Simulation summary

rev-vdW-DF2//r2SCAN+rVV10 predicts that the reaction [C8H17S]* + Hf(NMe2)4 → NMe2* + [C8H17S]Hf(NMe2)3 (Hf(NMe2)4 = tetrakis(dimethylamido)hafnium) at a full inhibitor layer of 1-octanethiol (bound by OctSH → C8H17S* + ½ H2; 5.7 per nm²) on bare Ru(0001) (1.57 nm² cell) (remark: not checked against measurements; an inhibitor lifts off the surface, over an unknown barrier; from a constrained structure, not a true saddle) has a transition-state energy (relative to the separated reactants) of 8.46 eV and an activation barrier (from the adsorbed state) of 8.90 eV.

RPBE//r2SCAN+rVV10 gives the reaction Ru(EtCp)(NC4H4) → Ru(EtCp)* + NC4H4* (Ru(EtCp)(NC4H4) = (ethylcyclopentadienyl)(pyrrolyl)ruthenium) on bare Pt(111) (1.07 nm² cell) (remark: r2SCAN+rVV10 missed its lab check on barriers; its electronic state is in doubt) a transition-state energy (relative to the separated reactants) of 0.94 eV.